Calculated properties

Crystal & Symmetry & Method & Remark & ΔHf [eV per atom] & expt. \\
\hline
H₄OY₂ & R-3m, no. 166 & DFT (PBEsol) & - & -1.3 & - \\
CdCu₃Y₂ & P4mm, no. 99 & PET-OMat-S (machine-learned potential) & - & -0.2 & - \\
CuK₄RbSb₂ & R-3m, no. 166 & vdW-DF3-opt1 & - & -0.4 & - \\
NiRuScSn & F-43m, no. 216 & hybrid DFT (HSE06) & - & -0.6 & - \\
PSrZn₂ & I-4m2, no. 119 & DFT (LDA) & doubtful: it includes the strain energy of another functional's geometry & -0.4 & - \\
Ba₂NbO₆Tl & I4/m, no. 87 & DFT (LDA) & - & -2.8 & - \\
As3AlN3Sb & Cm & hybrid DFT (HSE06) & - & 0.3 & - \\
ordered SbTeSe₀.₅S₀.₅ & P-1, no. 2 & DFT (LDA) & - & -0.1 & - \\
Zn3AsBr3 & Pm & OFR2 & - & -0.8 & - \\
Cu₂Ge₂ScY & P3m1, no. 156 & DFT (LDA) & - & -0.8 & - \\
LiBC & P-6m2 & RPA@r²SCAN & doubtful: it includes the strain energy of another functional's geometry & -0.4 & - \\
NSc & P-6m2, no. 187 & r²SCAN+rVV10 & - & -1.7 & NSc (Fm-3m): formation enthalpy -285 kJ/mol (298 K) \\
AlCuTiZn & Pmmm, no. 47 & PET-OMAD-S (machine-learned potential) & - & -0.3 & - \\
InLaRb₂S₄ & P2/m, no. 10 & SCAN & doubtful: it includes the strain energy of another functional's geometry & -1.6 & - \\
Au₆InSn & Fm-3m, no. 225 & DFT (r2SCAN) & - & 0.0 & - \\
GePb2C2Sn & I-4m2 & DFT (LDA) & - & 1.1 & - \\